Simulation summary

At the PBEsol level, Ca3MgAg2Tl6Al3 [F222] (remark: doubtful: the cell and its end members may not have kept one structure) shows a mixing enthalpy with respect to I-4m2 CaMgTl2Al and I-4m2 CaAgTl2Al of -0.896 meV/atom.
At the PBEsol level, Ca3Mg2AgTl6Al3 [F222] (remark: doubtful: the cell and its end members may not have kept one structure) shows a mixing enthalpy with respect to I-4m2 CaMgTl2Al and I-4m2 CaAgTl2Al of -0.498 meV/atom.